Simulation summary

At the SevenNet-l3i5 (machine-learned potential) level, trigonal Ni2Au2In5Bi (space group P3m1, #156) (remark: doubtful: it relaxed to a cell whose proportions differ from the given one's by over 8%) shows a formation energy from the elements of -0.09 eV/atom. According to PBEsol, tetragonal Na2H4InO4Cl (space group P4/nmm, #129) has a formation energy from the elements of -1.39 eV/atom. At the PBEsol level, orthorhombic Cu4InSn2Sb (space group Pmm2, #25) shows a formation energy from the elements of 0.02 eV/atom. At the PBEsol level, monoclinic ordered WGe0.75Si1.25 (space group Cm, #8) shows a formation energy from the elements of -0.27 eV/atom. According to PBEsol, tetragonal W2Co4CuNi (space group P4/nmm, #129) has a formation energy from the elements of -0.03 eV/atom. According to BEEF-vdW, Cu2Au3Sb (space group Cmmm) has a formation energy from the elements of 0.05 eV/atom. According to HSE06, Cs2CoSeSF (space group Cm) has a formation energy from the elements of -1.27 eV/atom. At the r2SCAN+D3(BJ) level, Sn3S2Se4 (space group P3m1) shows a formation energy from the elements of -0.48 eV/atom. At the r2SCAN level, Zr4TiNbN6 (space group Amm2) shows a formation energy from the elements of -1.79 eV/atom. At the RPA@r2SCAN level, BaMgO2 (space group P4/mmm) shows a formation energy from the elements of -2.27 eV/atom. At the rev-vdW-DF2 level, monoclinic Os2O2BrCl3 (space group C2, #5) shows a formation energy from the elements of -0.77 eV/atom. At the r2SCAN level, triclinic CuMoSe4 (space group P1, #1) (P1 ordering, 67% unlike pairs) shows a formation energy from the elements of -0.20 eV/atom. According to r2SCAN, Hg2MgTe3 (space group P-3m1) has a formation energy from the elements of -0.31 eV/atom. At the HSE06 level, orthorhombic CoNiCu6 (space group Cmmm, #65) (remark: doubtful: it includes the strain energy of another functional's geometry) shows a formation energy from the elements of 0.05 eV/atom. According to rev-vdW-DF2, monoclinic ZrHfSe2Te2 (space group P2/m, #10) has a formation energy from the elements of -1.12 eV/atom. According to PBEsol, Mn2Cu2N (space group P4/mmm) (remark: doubtful) has a formation energy from the elements of 0.22 eV/atom.